Simulation summary

tetragonal ZrNi₂Pt [I4̄m2, no. 119] by DFT-r2SCAN -> ρλ along the worst axis 16.6 ×10⁻¹⁶ Ω m²
orthorhombic Ca₂Mg₃Pd₄ [Cmce, no. 64] by DFT-r2SCAN -> ρλ along the worst axis 27.4 ×10⁻¹⁶ Ω m²
tetragonal MgGa₄ [I4/mmm, no. 139] by DFT-r2SCAN -> ρλ along the worst axis 20.7 ×10⁻¹⁶ Ω m²
orthorhombic Y₂PtCu₃ [Pmm2, no. 25] by DFT-r2SCAN -> ρλ along the worst axis 16.4 ×10⁻¹⁶ Ω m²
BaIn3Al [I4mm] by DFT-r2SCAN -> ρλ along the worst axis 60.8 ×10⁻¹⁶ Ω m²
tetragonal Mg₅Pd₄Al₄ [I4/m, no. 87] by DFT-r2SCAN -> ρλ along the worst axis 28.4 ×10⁻¹⁶ Ω m²
orthorhombic SrSn [Pnma, no. 62] by DFT-r2SCAN -> ρλ along the worst axis 84.6 ×10⁻¹⁶ Ω m²
rhombohedral Sc₄Pd₂AgGa [R3̄m, no. 166] by DFT-r2SCAN -> ρλ along the worst axis 13.3 ×10⁻¹⁶ Ω m²
monoclinic Ta₆WRu₃ [P2₁/m, no. 11] by DFT-r2SCAN -> ρλ along the worst axis 23.9 ×10⁻¹⁶ Ω m²
Ca2AgSn2 [P4/mbm] by DFT-r2SCAN -> ρλ along the worst axis 67.9 ×10⁻¹⁶ Ω m²
tetragonal CuAuGa [I4mm, no. 107] by DFT-r2SCAN -> ρλ along the worst axis 10.0 ×10⁻¹⁶ Ω m²
Ca2Ag5Ga5 [Pmmm] by DFT-r2SCAN -> ρλ along the worst axis 17.8 ×10⁻¹⁶ Ω m²